DFT results

DFT (r2SCAN) gives polar orthorhombic (Pca21) ZrO2 with Se on 6.25% of the anion sites (fully relaxed (zero stress), Zr32O60Se4 supercell, single ferroelectric domain, Voigt axes 1 ∥ long lattice vector and 3 ∥ P counted from fluorite) (remark: not checked against measurements) a d33 piezoelectric coefficient of -5.9 pm/V, a d31 piezoelectric coefficient of -3.4 pm/V, a d32 piezoelectric coefficient of -1.2 pm/V, a d15 piezoelectric coefficient of -2.5 pm/V, a d24 piezoelectric coefficient of 6.5 pm/V and a d33,f of a substrate-clamped film along the c axis of -7.49 pm/V.

hybrid DFT (HSE06) predicts that wurtzite AlN with La on 8.33% of the cation sites, with the dopants filling adjacent basal planes in turn (stress-free, Al44La4N48 cell, single domain) (remark: the same calculation in r2SCAN+rVV10 missed its lab check) has a d33 piezoelectric coefficient of 6.7 pm/V, a d31 piezoelectric coefficient of -2.7 pm/V, a d15 piezoelectric coefficient of -5.5 pm/V and a d33,f of a substrate-clamped film along the c axis of 4.90 pm/V.

DFT (LDA) predicts that wurtzite Al0.67Sc0.33N with Gd on 8.33% of the cation sites (stress-free, one quasi-random Al28Sc16Gd4N48 cell, single domain) (remark: the same calculation in r2SCAN+rVV10 missed its lab check) has a d33 piezoelectric coefficient of 34.7 pm/V, a d31 piezoelectric coefficient of -13.0 pm/V, a d15 piezoelectric coefficient of -3.4 pm/V and a d33,f of a substrate-clamped film along the c axis of 15.18 pm/V.

r2SCAN+rVV10 predicts that cation-codoped polar orthorhombic HfO2 containing Ca (6.25% of cation sites) and Mo (6.25% of cation sites) (0 GPa, Hf28Ca2Mo2O64 quasirandom supercell, single configuration, single domain, 1-axis on the long axis, 3-axis on the polarization vector as defined from cubic fluorite) (remark: not checked against measurements) has a d33 piezoelectric coefficient of -2.3 pm/V, a d31 piezoelectric coefficient of -4.8 pm/V, a d32 piezoelectric coefficient of -2.0 pm/V, a d15 piezoelectric coefficient of -3.2 pm/V, a d24 piezoelectric coefficient of 8.0 pm/V and a d33,f of a substrate-clamped film along the c axis of -4.25 pm/V.

r2SCAN+rVV10 gives wurtzite ZnO with Li on 25% of the cation sites and Al on 25% of the cation sites (stress-free, one quasi-random Zn24Li12Al12O48 cell, single domain) (remark: this method missed its lab check) a d33 piezoelectric coefficient of 12.9 pm/V, a d31 piezoelectric coefficient of -6.0 pm/V, a d15 piezoelectric coefficient of -11.9 pm/V and a d33,f of a substrate-clamped film along the c axis of 7.47 pm/V.

r2SCAN+rVV10 predicts that polar orthorhombic (Pca21) Hf0.5Zr0.5O2 with La on 6.25% of the cation sites, Al on 6.25% of the cation sites and compensating vacancies on 3.12% of the O sites (stress-free, one quasi-random Hf14Zr14La2Al2O62 cell, single domain, axis 1 the long one and 3 along the polarization as counted from fluorite) (remark: not checked against measurements; the polar phase is strongly distorted) has a d33 piezoelectric coefficient of -2.7 pm/V, a d31 piezoelectric coefficient of 3.9 pm/V, a d32 piezoelectric coefficient of -6.5 pm/V, a d15 piezoelectric coefficient of -0.9 pm/V, a d24 piezoelectric coefficient of 17.4 pm/V and a d33,f of a substrate-clamped film along the c axis of -3.98 pm/V.

r2SCAN+rVV10 predicts that Hf0.5Zr0.5O2:Si (polar orthorhombic, Pca2_1) with Si on 3.12% of cation sites and 3.12% of O sites vacant, the vacancies uncompensated (0 GPa, Zr16Hf15SiO62 quasirandom supercell, single configuration, single domain, 1-axis on the long axis, 3-axis on the polarization vector as defined from cubic fluorite) (remark: not checked against measurements) has a d33 piezoelectric coefficient of -1.7 pm/V, a d31 piezoelectric coefficient of -2.6 pm/V, a d32 piezoelectric coefficient of -3.3 pm/V, a d15 piezoelectric coefficient of -2.2 pm/V, a d24 piezoelectric coefficient of 7.0 pm/V and a d33,f of a substrate-clamped film along the c axis of -3.46 pm/V.

DFT (r2SCAN) predicts that Be-doped wurtzite ZnO with Be on 16.7% of cation sites (zero pressure, one Zn40Be8O48 SQS, single-domain state) (remark: the same calculation in r2SCAN+rVV10 missed its lab check) has a d33 piezoelectric coefficient of 8.7 pm/V, a d31 piezoelectric coefficient of -4.4 pm/V, a d15 piezoelectric coefficient of -9.4 pm/V and a d33,f of a substrate-clamped film along the c axis of 4.68 pm/V.

DFT-PBEsol predicts that wurtzite ZnO with Ga on 4.17% of the cation sites and compensating vacancies on 2.08% of the cation sites (stress-free, one quasi-random Zn45Ga2O48 cell, single domain) (remark: the same calculation in r2SCAN+rVV10 missed its lab check) has a d33 piezoelectric coefficient of 12.5 pm/V, a d31 piezoelectric coefficient of -6.5 pm/V, a d15 piezoelectric coefficient of -13.4 pm/V and a d33,f of a substrate-clamped film along the c axis of 5.98 pm/V.

hybrid DFT (HSE06) predicts that Pca21-phase Hf0.5Zr0.5O2 doped with 12.5% Al and 6.25% Ti (cation-site basis) and containing 3.12% compensating O vacancies (O-site basis) (0 GPa, Hf13Zr13Al4Ti2O62 quasirandom supercell, single configuration, single domain, 1-axis on the long axis, 3-axis on the polarization vector as defined from cubic fluorite) (remark: not checked against measurements; the polar phase is strongly distorted; a more distorted form of the stress-free polar phase is lower; uncertain, as one strain is very soft) has a d33 piezoelectric coefficient of -16.3 pm/V, a d31 piezoelectric coefficient of -34.7 pm/V, a d32 piezoelectric coefficient of 5.3 pm/V, a d15 piezoelectric coefficient of -34.2 pm/V and a d24 piezoelectric coefficient of 2.6 pm/V.

r2SCAN+rVV10 predicts that HfO2:Si (polar orthorhombic, Pca2_1) with Si on 3.12% of cation sites and 3.12% of O sites vacant, the vacancies uncompensated (0 GPa, Hf31SiO62 quasirandom supercell, single configuration, single domain, 1-axis on the long axis, 3-axis on the polarization vector as defined from cubic fluorite) (remark: not checked against measurements) has a d33 piezoelectric coefficient of -3.1 pm/V, a d31 piezoelectric coefficient of -2.3 pm/V, a d32 piezoelectric coefficient of -1.2 pm/V, a d15 piezoelectric coefficient of -2.1 pm/V, a d24 piezoelectric coefficient of 8.2 pm/V and a d33,f of a substrate-clamped film along the c axis of -4.21 pm/V.

DFT-PBEsol gives AlN (wurtzite), Ca content 8.33% and Zr content 8.33% of cation sites (zero pressure, one Al40Ca4Zr4N48 SQS, single-domain state) (remark: the same calculation in r2SCAN+rVV10 missed its lab check) a d33 piezoelectric coefficient of 10.9 pm/V, a d31 piezoelectric coefficient of -4.4 pm/V, a d15 piezoelectric coefficient of -4.1 pm/V and a d33,f of a substrate-clamped film along the c axis of 7.00 pm/V.

r2SCAN+rVV10 gives La-doped wurtzite Al0.67Sc0.33N with La on 16.7% of cation sites (zero pressure, one Al24Sc16La8N48 SQS, single-domain state) (remark: this method missed its lab check) a d33 piezoelectric coefficient of 22.0 pm/V, a d31 piezoelectric coefficient of -9.8 pm/V, a d15 piezoelectric coefficient of -7.3 pm/V and a d33,f of a substrate-clamped film along the c axis of 10.58 pm/V.

hybrid DFT (HSE06) predicts that Pca21-phase ZrO2 doped with 6.25% Al and 6.25% Gd (cation-site basis) and containing 3.12% compensating O vacancies (O-site basis) (0 GPa, Zr28Al2Gd2O62 quasirandom supercell, single configuration, single domain, 1-axis on the long axis, 3-axis on the polarization vector as defined from cubic fluorite) (remark: not checked against measurements; a more distorted form of the stress-free polar phase is lower) has a d33 piezoelectric coefficient of -3.5 pm/V, a d31 piezoelectric coefficient of -6.5 pm/V, a d32 piezoelectric coefficient of -1.8 pm/V, a d15 piezoelectric coefficient of -7.4 pm/V, a d24 piezoelectric coefficient of 10.2 pm/V and a d33,f of a substrate-clamped film along the c axis of -5.45 pm/V.

DFT (LDA) gives Al0.75Sc0.25N:As (wurtzite, 8.33% of anion sites substituted) (zero pressure, one Al36Sc12N44As4 SQS, single-domain state) (remark: the same calculation in r2SCAN+rVV10 missed its lab check) a d33 piezoelectric coefficient of 16.8 pm/V, a d31 piezoelectric coefficient of -5.7 pm/V, a d15 piezoelectric coefficient of -2.7 pm/V and a d33,f of a substrate-clamped film along the c axis of 11.04 pm/V.

DFT (r2SCAN) predicts that tin-doped ZrO2 in the polar Pca2_1 phase, Sn on 3.12% of cation sites (0 GPa, Zr31SnO64 quasirandom supercell, single configuration, single domain, 1-axis on the long axis, 3-axis on the polarization vector as defined from cubic fluorite) (remark: not checked against measurements) has a d33 piezoelectric coefficient of -2.4 pm/V, a d31 piezoelectric coefficient of -5.7 pm/V, a d32 piezoelectric coefficient of -2.9 pm/V, a d15 piezoelectric coefficient of -4.9 pm/V, a d24 piezoelectric coefficient of 7.8 pm/V and a d33,f of a substrate-clamped film along the c axis of -4.65 pm/V.